Computed values

1. Ir17MoMg36 (111) (P4/mmm, No. 123): r²SCAN surface energy 1.6 J/m2
2. AgTlS (Pnma, No. 62): r2SCAN+rVV10 D_calc 8.58 g/cm3, energy relative to competing phases 3 meV per atom, cohesive energy per atom 3.14 eV atom⁻¹
3. CaKCl3 (Cmcm, No. 63): r²SCAN net magnetic moment μ 0.0 μ_B/atom
4. Nd3NSe3 (Pnma): GW (G0W0@r2SCAN) (remark: 4f levels left out) calculated bandgap 2.1 eV
5. ZnMg2Te3 (Cmc21, No. 36): HSE calculated bandgap 3.0 eV
6. MgNb2O6 (Pbcn), (010) surface: r²SCAN adsorption energy of atomic hydrogen on a surface anion 0.69 eV
7. BaS4O13 (C2/c): r²SCAN bulk elastic modulus 22 GPa
8. OsTi3Zr2 (12-32) (R-3m, No. 166): r²SCAN electron work function 3.5 eV
9. HfAg2S3 (Cmce, No. 64): evGW0 from r2SCAN minimum vertical QP gap in eigenvalue-only self-consistent GW with fixed W (evGW0) 2.45 eV
10. Ni2CoTa (Amm2, No. 38): r²SCAN net magnetic moment μ 0.0 μ_B/atom
11. CsSb2F7 (11-1) (C2/c, No. 15): r2SCAN+rVV10 surface energy 0.2 J/m2
12. OsSi4P4 (P1, No. 1): HSE calculated bandgap 2.1 eV
13. Mo2WO6 (P42/mnm, No. 136): r2SCAN+U D_calc 7.33 g/cm3, energy relative to competing phases -13 meV per atom
14. Bi5Ca8Te (I-4, No. 82): r2SCAN+rVV10 net magnetic moment μ 0.0 μ_B/atom
15. Ti2C (P42/mnm, No. 136): r²SCAN bulk elastic modulus 194 GPa
16. Pt3CaAs (100) (P4/nmm, No. 129): the study of adsorption in the RPA (on RPBE's orbitals and structures) energy of on-top CO relative to the most favourable alternative site in the random-phase approximation 0.12 eV
17. BiPd2Sr2 (Immm, No. 71): r²SCAN G 21 GPa, Young's modulus E 55 GPa
18. MnPb8Ge7F48 (P-1, No. 2): PBE0 ΔH_f -2.6 eV atom⁻¹
19. ZnMoB4C16N16 (P-3m1): r2SCAN+rVV10 G 9 GPa, Young's modulus E 23 GPa
20. CuLaS2 (P21/c, No. 14), neutral Cu-site vacancy, at the Cu-rich extreme: r²SCAN defect formation energy 0.5 eV
21. Co2NiS4 (Fd-3m, No. 227): r2SCAN+rVV10 calculated bandgap 0.0 eV; vs measured: band gap = 0 eV (spinel, metallic, no gap)
22. Al2Fe8Si (R-3m, No. 166): r²SCAN D_calc 6.78 g/cm3, energy relative to competing phases 14 meV per atom, cohesive energy per atom 4.67 eV atom⁻¹, total DOS at the Fermi energy 0.63 per eV per atom
23. Sc8Si7O24(AsO4) (Cm): r2SCAN0 (remark: the magnetic order is undecided) site magnetic moment (max.) 0.21 μB, J_s 0.02 T
24. NiTaB (131) (Cmcm, No. 63), spin polarisation off: r²SCAN electron work function 4.1 eV
25. La4Ge2Bi (310) (I-42d, No. 122): r2SCAN+rVV10 surface energy 1.0 J/m2
26. In6Ba8O17 (C2/m, No. 12): r²SCAN G 37 GPa, Young's modulus E 97 GPa
27. InPt (20-21) (P63/mmc, No. 194): r²SCAN surface energy 1.1 J/m2
28. HgCaO2 (R-3m, No. 166), neutral Hg-site vacancy, at the Hg-rich extreme: r²SCAN defect formation energy 3.5 eV
29. PtRb2As2 (Cmcm, No. 63): r2SCAN+rVV10 ΔH_f -0.6 eV atom⁻¹
30. Pb3Se4 (01-15) (R-3m, No. 166): r2SCAN+rVV10 surface energy 0.3 J/m2
31. Mg3Se2S (Cc, No. 9), Cr incorporated on the Mg sublattice: the study of a defect (r2SCAN+rVV10, against HSE06's band edges) defect formation enthalpy at mid-gap E_F under the growth conditions most favourable to the defect 0.91 eV
32. monoclinic Cu2GeS3, Cd in an interstitial position: the study of a defect (r2SCAN, against HSE06's band edges) defect formation enthalpy at mid-gap E_F under the growth conditions most favourable to the defect 2.85 eV, ΔE_f of the interstitial (E_F at mid-gap, μ of the pure element) 1.80 eV